When the (10-10) surface plane of wurtzite carborundum (10.7 Å film, hydrogen-capped) is calculated with r2SCAN, the theoretical band gap E_g is 3.16 eV. As measured, bulk SiC (2H, P63mc) has a band gap of 3.2 eV.
We ran r2SCAN on Mo substituting for Ti in ZrTi4N5 in I4/m (1 in 16) (remark: doubtful: it includes the strain energy of another functional's geometry) and found that its substitution energy is 3.13 eV.
We ran PBE on the (010) surface plane of Cd1 O3 Zn2 in Imm2 (15.3 Å film) and found that its theoretical band gap E_g is 0.61 eV.
We ran LDA on the (100) surface plane of As1 Ca1 Fe2 P1 in I4mm (7.8 Å film) (remark: doubtful) and found that its electronic DOS in a window of about ±0.2 eV centered on the Fermi energy is 1.138 states/eV per atom.